Simulation summary

initially bare Ge(100), with buckled dimers (p(2×2)), after adsorbing 9.4 Br per nm², removal of one surface atom as GeBr3(g), 1.28 nm² cell | RPBE//r2SCAN+rVV10 (remark: not checked against measurements; a rebuilt layer, which a real surface needn't reach; an upper bound) | removal energy of the most easily removed site found, with surface species providing any ligands 0.42 eV
an adlayer of atomic H on Si-terminated Mo3Si(110), 1.35 nm² cell | optB88-vdW//rev-vdW-DF2 (remark: not checked against measurements) | average formation energy per adsorbate at a coverage of 0.7 nm⁻², relative to gas-phase H₂ -0.10 eV | average formation energy per adsorbate at a coverage of 14.8 nm⁻², relative to gas-phase H₂ -0.11 eV | average formation energy per adsorbate at a coverage of 17.7 nm⁻², relative to gas-phase H₂ -0.12 eV
β-Si3N4(0001) with 6.0 NH2 and 6.0 NH per nm², F atom (in C2F3O2, which has no bond to the surface; bonded to C; one of 3 alike) of reacted CF3COOH (split into C2F3O2 (with no bond to the surface) and H (on N)), coverage 0.67 per nm² | r2SCAN+rVV10 (remark: other products may be lower) | bonded F–C distance 1.34 Å | z coordinate relative to the highest non-hydrogen atom of the slab without adsorbate 3.0 Å
adsorbate-free Ru (0001) facet, F atom (in F5W; bonded to W, and to Ru of the surface; F-W 2.04 Å, F-surface Ru 2.27 Å; one of 2 alike) of the adsorbed product of the step WF6 → WF5* + F*, coverage 0.99 per nm² | r2SCAN+rVV10 (remark: the product may have lower forms) | z coordinate relative to the highest non-hydrogen atom of the slab without adsorbate 2.2 Å
single Li atom on freestanding monolayer 1H-MoSe₂ with one Mo and its six coordinating Se atoms removed | RPBE on r2SCAN+rVV10 geometries (remark: the same calculation in r2SCAN+rVV10 missed its lab check; the top is a crossing of two electronic states; the empty opening is metastable) | energy at the top of the pass-through barrier, relative to the atom far from the sheet -3.01 eV | energy at the through-sheet saddle point with respect to an adatom on the defect-free sheet -1.92 eV
Lu-substituted wurtzite GaN (16.7% cation-site substitution), (0001) film at -3% biaxial strain, one quasi-random Ga40Lu8N48 cell, uniform polarization reversal through the layered hexagonal structure | LDA (remark: not checked against measurements) | energy barrier to polarisation reversal, ΔEb 578.8 meV per formula unit | energy difference between the reversed and initial states at fixed dopant positions 2.4 meV per formula unit | switched charge density along c divided by two (Ps) 139.6 μC/cm2
L12 InPt₃ | r2SCAN | length of lattice vector a 4.015 Å [experiment: a = 3.992 Å (L1_2)]
clean (110) surface of NiAl, C atom (bonded to 3 H and C; one of 3 alike) of intact adsorbed tBuNH2, coverage 1.08 per nm² | RPBE ΔSCF on r2SCAN+rVV10 geometries (remark: not checked against measurements; the hole is probably overscreened in this small cell) | core-level C 1s binding-energy shift (relative to C bonded to 3 H and C in gaseous tBuNH2, after adding the adsorbate-free surface's work function) -0.54 eV
reaction hfac* + HI* → Hhfac* + I* on Ir(111), Hhfac: hexafluoroacetylacetone (enol), hfac: hexafluoroacetylacetonate | rev-vdW-DF2 (remark: not checked against measurements) | reaction energy E_rxn, non-interacting separate adsorbates -1.82 eV
gas-phase dissociative ionization e⁻ + Al(OEt)3 → Al(OEt)2 + OEt⁺ (rearranged) + 2 e⁻ | ωB97M-V//ωB97X-D3(BJ) (remark: not checked against measurements) | 0 K thermochemical limit for the reaction 11.22 eV
amorphous oxide with a metal composition of In:Ga:Zn = 2:2:1, O atom (bonded to 2 In and 1 Ga at 1.81 to 2.17 Å), defect-free, quenched sample 3 | LAK on r2SCAN geometries (remark: such values missed their lab check; a learned potential made the glass) | ¹⁷O quadrupolar coupling constant C_Q 3.90 MHz
InMe3 adsorbed on chlorinated rutile TiO2(110), with 2.6 terminal Cl and 2.6 bridging Cl per nm², coverage 0.87 per nm², intact | r2SCAN+rVV10 (remark: partly dissociated, with a bond stretched by over 18%; at best metastable, as a reacted form is lower in r2SCAN+rVV10) | net charge of the adsorbed species by Bader partitioning 0.32 e | change in vacuum level on adsorption -1.14 eV
amorphous indium gallium oxide with an atomic In:Ga ratio of 3:1, O atom (bonded to 2 In and 2 Ga; to 2 In and 1 Ga without the defect; 2.37 Å from the defect) at interstitial H (charge -1; as H on metal; nearest metals In at 1.8 Å, In at 1.9 Å, Ga at 2.8 Å, Ga at 3.0 Å and Ga at 3.7 Å) | r2SCAN (remark: such values missed their lab check; a learned potential made the glass; usually not the lowest form at this charge) | ¹⁷O quadrupolar coupling constant C_Q -1.41 MHz | quadrupolar asymmetry parameter ηQ 0.50
bare m-HfO₂(1̄11) surface, reacted SiF4 (split into F3Si (on Hf and O) and F (on Hf)), coverage 0.76 per nm² | r2SCAN on r2SCAN+rVV10 geometries (remark: other products may be lower) | ΔE_vac relative to the adsorbate-free surface 0.22 eV
HfO₂ (Pca2₁) doped with Si at 6.25% of the cation sublattice, (111) film at -2% biaxial strain, one quasi-random Hf30Si2O64 cell, uniform polarization reversal through the tetragonal structure | PBEsol (remark: the same calculation in r2SCAN+rVV10 missed its lab check; the tetragonal structure is distorted; real films switch at far lower fields) | homogeneous-switching coercive field from the path's steepest slope, forward 12.4 MV/cm | backward-switching intrinsic Ec, from the steepest gradient of the energy–polarization path 12.9 MV/cm
tetragonal (P42/nmc) ZrO₂ co-doped with La on 6.25% and Si on 3.12% of the cation sites, with compensating vacancies on 1.56% of the O sites, stress-free, one quasi-random Zr29La2SiO63 cell | HSE06 on r2SCAN+rVV10 geometries (remark: the same calculation in r2SCAN+rVV10 missed its lab check) | ΔE vs. Pca2_1 -32.3 meV per formula unit
product complex of the gas-phase silylation Mo(N(CH3)2)4 + SiH4 → Mo(N(CH3)2)3(SiH3) + HN(CH3)2, singlet | ωB97X-D3(BJ) | H-N bond distance (bond that forms during the reaction) 1.01 Å | H-N Mayer bond order (bond formed by the reaction) 0.93
gaseous IrCl(OH)⁻, anion of: chloro(hydroxo)iridium | ωB97M-V//ωB97X-D3(BJ) | spin multiplicity of the lowest electronic state 3
trimethylindium (TMIn) adsorbed on a bare Ti(0001) slab, coverage 0.84 per nm², intact | rev-vdW-DF2 (remark: the program warned about an electronic state; partly dissociated, with a bond stretched by over 18%; may include a change of the slab's magnetic state; at best metastable, as a reacted form is lower in r2SCAN+rVV10) | closest bonding distance of adsorbate C to surface Ti 2.08 Å
gas-phase dissociative ionization e⁻ + BMe(NEtMe) → BMe⁺ + NEtMe + 2 e⁻ | PBE0-D3(BJ)//ωB97X-D3(BJ) (remark: not checked against measurements) | 0 K thermochemical limit for the reaction 12.83 eV
WCl₅ on a (2×1)-O overlayer at threefold hollows on Mo(110), θ_O = 1/2 ML, coverage 0.89 per nm², intact | r2SCAN+rVV10 (remark: not checked against measurements; partly dissociated, with a bond stretched by over 18%; at best metastable, as a reacted form is lower in r2SCAN+rVV10) | adsorbate binding energy Eb (more negative = stronger binding) -2.54 eV
amorphous InGaZnO₄ cooled from the melt at 270 K/ps, O atom (bonded to 1 In, 1 Ga and 1 Zn; 3.29 Å from the defect) at an O vacancy (charge +2; the missing O was bonded to 2 In and 1 Zn; nearest metals Zn at 2.0 Å, In at 2.0 Å, In at 2.6 Å, Ga at 3.1 Å and Ga at 3.2 Å) | r2SCAN (remark: such values missed their lab check; a learned potential made the glass) | ¹⁷O quadrupolar coupling constant C_Q 4.67 MHz | quadrupolar asymmetry parameter ηQ 0.19
the aqueous conversion of [Pb(NH2OH)(H2O)5]²⁺ (distorted pentagonal pyramidal, singlet, ligand bound by 1 O on N, protonated at amine N) to [Pb(NH2OH)(H2O)5]²⁺ (pentagonal pyramidal, singlet, ligand bound by 1 amine N, protonated at O on N), ligand, in any protonation state: hydroxylamine | LC-ωPBE-D3(BJ)/SMD//B3LYP-D4 with no outer waters (remark: not checked against measurements) | standard Gibbs free energy change at 25 °C 6.6 kJ/mol
bare (110) face of tungsten, reaction Mo(cht)(CO)3 → Mo(cht)(CO)2* + CO* (Mo(cht)(CO)3 = tricarbonyl(cycloheptatriene)molybdenum), 1.13 nm² cell | rev-vdW-DF2//r2SCAN+rVV10 (remark: r2SCAN+rVV10 missed its lab check on barriers) | transition-state level, with the zero of energy at the separated reactants -5.22 eV
HfSiO4 (I41/amd), In migration by the interstitial mechanism, path: the lowest for long-range travel along one line, charge +3 | PBEsol (remark: a rival form or path lies close; not checked against measurements) | activation volume for migration (positive when the barrier increases with pressure) -0.1 Å³ | dE_m/dε for in-plane biaxial strain, (001) plane (ε > 0 in tension) -222 meV/% | strain coefficient of the migration energy under uniaxial tension along [100] -105 meV/%
the reaction SiHI* → SiH* + I* on Mo/Si-terminated tetragonal MoSi2(110) | r2SCAN+rVV10//rev-vdW-DF2 (remark: not checked against measurements) | reaction energy E_rxn, non-interacting separate adsorbates -0.62 eV
bare C54-TiSi2(001), surface Ti atom (bonded to 8 Si, and to F of the adsorbate; 0.1 Å above the adsorbate-free surface's top heavy atom; one of 2 alike) beside reacted hexafluorobutadiene (split into C4F3 (on Si and Ti) and 3 × F (on Ti)), coverage 0.64 per nm² | r2SCAN on r2SCAN+rVV10 geometries (remark: the thin slab distorts; the surface is metastable, as it has a lower form; other products may be lower) | ground-state Bader charge of Ti 1.50 e | Bader charge of Ti with the core hole (hole charge included) 1.09 e | initial-state Ti 2p3/2 CLS range over like atoms (max − min) 0.12 eV
α-quartz GeO₂ (P3₁21, No. 152), Tiᵢ, with the pure elements as reservoirs | r2SCAN with HSE06 band edges (remark: a lower state may be missing; not checked against measurements) | defect formation energy at mid-gap -3.67 eV | equilibrium charge state for a mid-gap Fermi level 2 e
amorphous In-Ga-Zn oxide (In:Ga:Zn = 3:1:2), In atom (bonded to 6 O; to 5 O without the defect; 3.91 Å from the defect) at interstitial H (charge -1; as H on metal; nearest metals Ga at 1.6 Å, In at 2.2 Å, Zn at 3.2 Å, Zn at 3.3 Å and Zn at 3.3 Å) | r2SCAN (remark: such values missed their lab check, which had only other elements; a learned potential made the glass; usually not the lowest form at this charge) | C_Q (e²qQ/h) of ¹¹⁵In -190 MHz | quadrupolar asymmetry parameter ηQ 0.50
α-quartz SiO₂, Bᵢ, charge +2, spin 1/2, about C1 symmetry, nucleus: O with 1 B at 1.48 Å and 2 Si at 1.77 to 1.79 Å, 1.48 Å from the atom with the most spin | HSE06 (remark: this charge is never the stable one) | isotropic hyperfine parameter a for ¹⁷O -65.3 MHz | b(¹⁷O) in A∥ = a + 2b -4.57 MHz | ¹⁷O quadrupolar coupling constant CQ 6.67 MHz | electric field gradient asymmetry parameter 0.32 | atomic spin population (Voronoi partitioning) 0.036 electrons | s-orbital spin population in the atom's PAW sphere 0.006 electrons
clean α-MoO₃(010) surface, ligand transfer O* + Hhfac → O-H* + hfac*, which hands hfac to a top Mo atom (originally bonded to 6 O), 1.29 nm² cell | HSE06-D3(BJ)//r2SCAN+rVV10 (remark: not checked against measurements; the slab may be too thin) | adsorption energy of the reactant in the initial state, negative when bound -0.39 eV
V3B2 (P4/mbm) | r2SCAN + Boltzmann transport (remark: this method missed its lab check) | phonon-limited electrical resistivity along a at 295 K 11.9 uOhm cm | phonon-limited electrical resistivity along c at 295 K 6.80 uOhm cm | orientationally averaged phonon-limited resistivity at 295 K 9.54 uOhm cm